tetragonal Mg2CoH5: calculated and measured properties

### Density
| source | value | notes |
|---|---|---|
| r2SCAN+rVV10 | 2.96 g/cm³ | calculated |
| PBE | 2.87 g/cm³ | calculated |
| r²SCAN | 2.93 g/cm³ | calculated |
| expt. | 2.82 g/cm³ | - |

### Formation energy
| source | value | notes |
|---|---|---|
| PBE | -0.263 eV/atom | calculated |
| r²SCAN | -0.299 eV/atom | calculated |
| r2SCAN+rVV10 | -0.31 eV/atom | calculated |
| expt. | -215 kJ/mol, or -0.279 eV/atom | formation enthalpy |

### Lattice constant a
| source | value | notes |
|---|---|---|
| r²SCAN | 4.406 Å | calculated |
| HSE06 | 4.398 Å | calculated |
| expt. | 4.463 Å | Mg2CoH5 type |

### Lattice constant c
| source | value | notes |
|---|---|---|
| HSE06 | 6.509 Å | calculated |
| r²SCAN | 6.52 Å | calculated |
| expt. | 6.593 Å | Mg2CoH5 type |

### Band gap
| source | value | notes |
|---|---|---|
| PBE | 0.20 eV | calculated |
| r2SCAN+rVV10 | 0.38 eV | calculated |
| HSE06 | 1.32 eV | calculated |
| r²SCAN | 0.39 eV | calculated |
| expt. | 2.0 eV | empty Mg p-states to valence band edge, X-ray absorption and emission |